Relaxed structures from a DFT study of these cases, among others:
- the reaction 1/2 N2(g) → N(surface) on initially bare Rh(111), after adsorbing 1.3 N per nm²
- the reaction N(g) → N(surface) on initially bare Rh(111), after adsorbing 1.3 N per nm²
- the reaction NH3(g) → N(surface) + 3/2 H2(g) on initially bare Rh(111), after adsorbing 1.3 N per nm²
- the removal of one surface atom as Rh(g) on initially bare Rh(111), after adsorbing 1.3 N per nm²
- the removal of one surface atom as Rh(g) on bare Rh(111)
- the reaction 1/2 N2(g) → N(surface) on initially bare Rh(111), after adsorbing 4.0 N per nm²
- the reaction N(g) → N(surface) on initially bare Rh(111), after adsorbing 4.0 N per nm²
- the reaction NH3(g) → N(surface) + 3/2 H2(g) on initially bare Rh(111), after adsorbing 4.0 N per nm²

They can include metastable forms and reference structures, such as a clean host or a free molecule. Learned potentials proposed many of the starting structures, and made any amorphous part.

The surface at one coverage (NRh60, net moment 6.9 μB), relaxed in r2SCAN+rVV10 with the first 24 atoms held:
61
Lattice="9.2788 0 0 -4.6394 8.0357 0 0 0 28" pbc="T T F"
Rh 3.093 0 2
Rh 7.732 0 2
Rh 0.773 1.339 2
Rh 5.413 1.339 2
Rh -1.546 2.679 2
Rh 3.093 2.679 2
Rh 0.773 4.018 2
Rh 5.413 4.018 2
Rh -1.546 5.357 2
Rh 3.093 5.357 2
Rh -3.866 6.696 2
Rh 0.773 6.696 2
Rh 1.546 0 4.187
Rh 6.186 0 4.187
Rh -0.773 1.339 4.187
Rh 3.866 1.339 4.187
Rh 1.546 2.679 4.187
Rh 6.186 2.679 4.187
Rh -0.773 4.018 4.187
Rh 3.866 4.018 4.187
Rh -3.093 5.357 4.187
Rh 1.546 5.357 4.187
Rh -0.773 6.696 4.187
Rh 3.866 6.696 4.187
Rh 2.316 1.345 6.36
Rh 6.966 1.341 6.363
Rh -0.005 2.683 6.362
Rh 4.639 2.678 6.37
Rh 2.318 4.024 6.363
Rh 6.957 4.011 6.363
Rh 0 5.356 6.37
Rh 4.635 5.351 6.363
Rh -2.323 6.689 6.36
Rh 2.326 6.694 6.362
Rh 0.007 8.035 6.36
Rh 4.639 8.035 6.37
Rh 7.744 -0.001 8.539
Rh 0.767 4.027 8.539
Rh 5.407 4.007 8.539
Rh -1.547 8.034 8.503
Rh 0.785 1.339 8.552
Rh 5.407 1.328 8.552
Rh -1.546 2.678 8.55
Rh 3.087 2.668 8.552
Rh -1.553 5.366 8.552
Rh 3.093 5.357 8.55
Rh -3.854 6.695 8.552
Rh 0.768 6.705 8.552
Rh 6.247 0 10.684
Rh -0.774 1.345 10.706
Rh 1.517 2.731 10.684
Rh 6.191 2.677 10.706
Rh -0.777 4.014 10.706
Rh 3.863 4.021 10.706
Rh 6.157 5.306 10.684
Rh 1.552 5.359 10.706
Rh 3.866 6.692 10.706
Rh 1.49 0 10.77
Rh 3.895 1.389 10.769
Rh -0.744 6.647 10.77
N 3.094 0.001 11.764

The surface at one coverage (N3Rh60, net moment 3 μB), relaxed in r2SCAN+rVV10 with the first 24 atoms held:
63
Lattice="9.2788 0 0 -4.6394 8.0357 0 0 0 28" pbc="T T F"
Rh 3.093 0 2
Rh 7.732 0 2
Rh 0.773 1.339 2
Rh 5.413 1.339 2
Rh -1.546 2.679 2
Rh 3.093 2.679 2
Rh 0.773 4.018 2
Rh 5.413 4.018 2
Rh -1.546 5.357 2
Rh 3.093 5.357 2
Rh -3.866 6.696 2
Rh 0.773 6.696 2
Rh 1.546 0 4.187
Rh 6.186 0 4.187
Rh -0.773 1.339 4.187
Rh 3.866 1.339 4.187
Rh 1.546 2.679 4.187
Rh 6.186 2.679 4.187
Rh -0.773 4.018 4.187
Rh 3.866 4.018 4.187
Rh -3.093 5.357 4.187
Rh 1.546 5.357 4.187
Rh -0.773 6.696 4.187
Rh 3.866 6.696 4.187
Rh 0.003 0.006 6.363
Rh 2.318 1.341 6.352
Rh 6.962 1.345 6.363
Rh 0.002 2.682 6.361
Rh 4.632 2.678 6.363
Rh -2.318 4.017 6.352
Rh 2.315 4.017 6.362
Rh 0.002 5.352 6.362
Rh 4.632 5.356 6.363
Rh -2.316 6.689 6.363
Rh 2.318 6.694 6.351
Rh 0.003 8.028 6.362
Rh 7.735 0.005 8.495
Rh 0.773 4.017 8.525
Rh 5.405 4.017 8.495
Rh -1.543 8.029 8.494
Rh 0.78 1.329 8.558
Rh 5.412 1.339 8.565
Rh 3.098 2.667 8.559
Rh 7.72 2.68 8.558
Rh -1.559 5.356 8.558
Rh 3.097 5.368 8.558
Rh -3.866 6.696 8.565
Rh 0.781 6.706 8.558
Rh 1.525 2.717 10.698
Rh -0.729 4.018 10.698
Rh 1.524 5.319 10.698
Rh 6.181 0.002 10.769
Rh 3.87 1.344 10.769
Rh -0.739 1.398 10.781
Rh 6.187 2.674 10.769
Rh 3.8 4.018 10.782
Rh -3.091 5.363 10.769
Rh -0.74 6.639 10.782
Rh 3.87 6.692 10.769
Rh -3.098 8.034 10.77
N 7.747 0.024 11.814
N 5.387 4.019 11.816
N -1.532 8.015 11.816

The surface at one coverage (N4Rh60, net moment 2.7 μB), relaxed in r2SCAN+rVV10 with the first 24 atoms held:
64
Lattice="9.2788 0 0 -4.6394 8.0357 0 0 0 28" pbc="T T F"
Rh 3.093 0 2
Rh 7.732 0 2
Rh 0.773 1.339 2
Rh 5.413 1.339 2
Rh -1.546 2.679 2
Rh 3.093 2.679 2
Rh 0.773 4.018 2
Rh 5.413 4.018 2
Rh -1.546 5.357 2
Rh 3.093 5.357 2
Rh -3.866 6.696 2
Rh 0.773 6.696 2
Rh 1.546 0 4.187
Rh 6.186 0 4.187
Rh -0.773 1.339 4.187
Rh 3.866 1.339 4.187
Rh 1.546 2.679 4.187
Rh 6.186 2.679 4.187
Rh -0.773 4.018 4.187
Rh 3.866 4.018 4.187
Rh -3.093 5.357 4.187
Rh 1.546 5.357 4.187
Rh -0.773 6.696 4.187
Rh 3.866 6.696 4.187
Rh 0 -0.001 6.356
Rh 4.64 -0.001 6.356
Rh 2.319 1.339 6.356
Rh 6.958 1.339 6.356
Rh -0.001 2.677 6.356
Rh 4.638 2.677 6.356
Rh -2.319 4.017 6.356
Rh 2.32 4.017 6.356
Rh -0.001 5.357 6.356
Rh 4.638 5.357 6.356
Rh -2.321 6.694 6.356
Rh 2.319 6.694 6.356
Rh 3.092 -0.001 8.486
Rh 7.732 -0.001 8.486
Rh 0.773 4.017 8.486
Rh 5.412 4.017 8.486
Rh 0.773 1.339 8.562
Rh 5.412 1.339 8.562
Rh -1.546 2.678 8.562
Rh 3.093 2.678 8.562
Rh -1.547 5.357 8.562
Rh 3.092 5.357 8.562
Rh -3.866 6.696 8.562
Rh 0.774 6.696 8.562
Rh 1.535 0 10.772
Rh 6.174 0 10.772
Rh -0.767 1.35 10.771
Rh 3.872 1.35 10.771
Rh 1.553 2.668 10.773
Rh 6.192 2.668 10.773
Rh -0.785 4.018 10.772
Rh 3.854 4.018 10.772
Rh -3.087 5.368 10.771
Rh 1.552 5.368 10.771
Rh -0.767 6.686 10.772
Rh 3.872 6.686 10.772
N 3.094 0.001 11.834
N 7.733 0.001 11.834
N 0.774 4.019 11.834
N 5.413 4.019 11.834

The surface at one coverage (N6Rh60, net moment 3.6 μB), relaxed in r2SCAN+rVV10 with the first 24 atoms held:
66
Lattice="9.2788 0 0 -4.6394 8.0357 0 0 0 28" pbc="T T F"
Rh 3.093 0 2
Rh 7.732 0 2
Rh 0.773 1.339 2
Rh 5.413 1.339 2
Rh -1.546 2.679 2
Rh 3.093 2.679 2
Rh 0.773 4.018 2
Rh 5.413 4.018 2
Rh -1.546 5.357 2
Rh 3.093 5.357 2
Rh -3.866 6.696 2
Rh 0.773 6.696 2
Rh 1.546 0 4.187
Rh 6.186 0 4.187
Rh -0.773 1.339 4.187
Rh 3.866 1.339 4.187
Rh 1.546 2.679 4.187
Rh 6.186 2.679 4.187
Rh -0.773 4.018 4.187
Rh 3.866 4.018 4.187
Rh -3.093 5.357 4.187
Rh 1.546 5.357 4.187
Rh -0.773 6.696 4.187
Rh 3.866 6.696 4.187
Rh 2.314 1.33 6.348
Rh 6.945 1.35 6.341
Rh -0.003 2.686 6.321
Rh 2.324 6.695 6.335
Rh -4.639 8.034 6.347
Rh 4.64 2.677 6.36
Rh -2.323 4.022 6.384
Rh 2.326 4.019 6.367
Rh -0.003 5.357 6.359
Rh 4.64 5.351 6.375
Rh -2.327 6.682 6.357
Rh -0.008 8.032 6.353
Rh 5.41 1.323 8.529
Rh 0.767 1.35 8.498
Rh 3.098 2.684 8.519
Rh 7.731 2.671 8.524
Rh 0.765 4.018 8.508
Rh 3.081 5.351 8.548
Rh -3.863 6.7 8.513
Rh 0.762 6.689 8.507
Rh -1.544 8.023 8.521
Rh 3.087 8.031 8.498
Rh 5.429 4.018 8.573
Rh -1.534 5.338 8.611
Rh 6.253 0.016 10.707
Rh 8.571 1.216 10.718
Rh 1.576 2.622 10.723
Rh 1.583 0.063 10.782
Rh 3.858 1.4 10.765
Rh 1.54 5.339 10.827
Rh 3.86 6.681 10.769
Rh -0.784 3.959 10.873
Rh 3.889 4.041 10.889
Rh -0.748 6.745 10.94
Rh 6.161 2.645 10.962
Rh -3.083 5.415 10.987
N 7.794 2.445 11.864
N 0.873 3.878 11.866
N 0.892 6.826 11.875
N 4.574 2.585 11.996
N 4.552 5.486 11.993
N -2.318 6.892 11.984

The surface at one coverage (N9Rh60, net moment 4.6 μB), relaxed in r2SCAN+rVV10 with the first 24 atoms held:
69
Lattice="9.2788 0 0 -4.6394 8.0357 0 0 0 28" pbc="T T F"
Rh 3.093 0 2
Rh 7.732 0 2
Rh 0.773 1.339 2
Rh 5.413 1.339 2
Rh -1.546 2.679 2
Rh 3.093 2.679 2
Rh 0.773 4.018 2
Rh 5.413 4.018 2
Rh -1.546 5.357 2
Rh 3.093 5.357 2
Rh -3.866 6.696 2
Rh 0.773 6.696 2
Rh 1.546 0 4.187
Rh 6.186 0 4.187
Rh -0.773 1.339 4.187
Rh 3.866 1.339 4.187
Rh 1.546 2.679 4.187
Rh 6.186 2.679 4.187
Rh -0.773 4.018 4.187
Rh 3.866 4.018 4.187
Rh -3.093 5.357 4.187
Rh 1.546 5.357 4.187
Rh -0.773 6.696 4.187
Rh 3.866 6.696 4.187
Rh 2.32 1.325 6.349
Rh 6.955 1.346 6.324
Rh 0.007 2.675 6.327
Rh 4.646 2.68 6.326
Rh -2.319 4.03 6.349
Rh 2.315 4.011 6.324
Rh -0.007 5.36 6.344
Rh 2.316 6.696 6.345
Rh -0.007 8.032 6.345
Rh 4.636 5.361 6.374
Rh -2.333 6.696 6.386
Rh 4.636 8.03 6.372
Rh 5.404 1.304 8.531
Rh 0.765 4.054 8.531
Rh -1.544 5.366 8.542
Rh -1.545 8.028 8.543
Rh 0.869 1.351 8.609
Rh 3.096 2.646 8.552
Rh -1.543 2.711 8.553
Rh 5.509 4.007 8.609
Rh 3.044 5.415 8.586
Rh 0.759 6.697 8.575
Rh 3.044 7.979 8.585
Rh -3.85 6.696 8.686
N -0.745 1.298 9.614
N 3.894 4.059 9.614
N 5.318 6.696 10.61
Rh 6.223 0.008 10.782
Rh 3.943 1.359 10.778
Rh 1.595 2.693 10.798
Rh 6.234 2.664 10.798
Rh -0.697 3.998 10.778
Rh 1.584 5.348 10.782
Rh -0.7 6.696 10.966
Rh 1.634 0.058 11.585
Rh -0.767 1.417 11.567
Rh 3.872 3.94 11.567
Rh -3.006 5.299 11.589
Rh 3.782 6.696 11.841
N 3.501 0.159 12.083
N -1.138 5.198 12.084
N 7.282 0.14 12.293
N 0.985 1.76 12.264
N 5.624 3.597 12.265
N 2.643 5.218 12.293

The surface at one coverage (N12Rh60, net moment 4.9 μB), relaxed in r2SCAN+rVV10 with the first 24 atoms held:
72
Lattice="9.2788 0 0 -4.6394 8.0357 0 0 0 28" pbc="T T F"
Rh 3.093 0 2
Rh 7.732 0 2
Rh 0.773 1.339 2
Rh 5.413 1.339 2
Rh -1.546 2.679 2
Rh 3.093 2.679 2
Rh 0.773 4.018 2
Rh 5.413 4.018 2
Rh -1.546 5.357 2
Rh 3.093 5.357 2
Rh -3.866 6.696 2
Rh 0.773 6.696 2
Rh 1.546 0 4.187
Rh 6.186 0 4.187
Rh -0.773 1.339 4.187
Rh 3.866 1.339 4.187
Rh 1.546 2.679 4.187
Rh 6.186 2.679 4.187
Rh -0.773 4.018 4.187
Rh 3.866 4.018 4.187
Rh -3.093 5.357 4.187
Rh 1.546 5.357 4.187
Rh -0.773 6.696 4.187
Rh 3.866 6.696 4.187
Rh 4.645 0.01 6.321
Rh 2.325 1.343 6.349
Rh 0 2.685 6.349
Rh -2.314 4.028 6.321
Rh 2.313 4.007 6.322
Rh 4.645 5.36 6.349
Rh 2.32 6.703 6.349
Rh 4.633 8.025 6.322
Rh 6.96 1.341 6.363
Rh 4.64 2.68 6.363
Rh 0 5.358 6.363
Rh -2.319 6.697 6.363
Rh 3.159 0.01 8.558
Rh 0.774 1.34 8.586
Rh 5.42 1.353 8.579
Rh -1.571 2.741 8.559
Rh 5.479 4.028 8.558
Rh -1.539 5.371 8.578
Rh 3.093 5.358 8.586
Rh 0.749 6.759 8.559
Rh 3.066 2.651 8.677
Rh 0.763 3.981 8.677
Rh 5.386 6.669 8.677
Rh 3.083 7.999 8.677
N 8.431 1.401 9.728
N 3.957 3.984 9.728
N 1.472 5.419 9.728
N -3.002 8.002 9.728
N 5.47 1.439 10.519
N -1.489 5.457 10.519
Rh 1.446 2.505 10.902
Rh 3.765 6.522 10.902
Rh 3.67 1.081 11.056
Rh -0.899 3.719 11.056
Rh 5.99 5.099 11.056
Rh 1.42 7.737 11.056
Rh 8.379 1.073 11.671
Rh 3.698 3.775 11.672
Rh 1.42 5.09 11.671
Rh -3.261 7.793 11.672
Rh 6.08 2.496 12.03
Rh -0.879 6.514 12.03
N 1.99 3.448 12.45
N 4.31 7.466 12.45
N 3.01 0.15 12.557
N -1.376 2.682 12.557
N 5.33 4.168 12.557
N 0.944 6.7 12.557
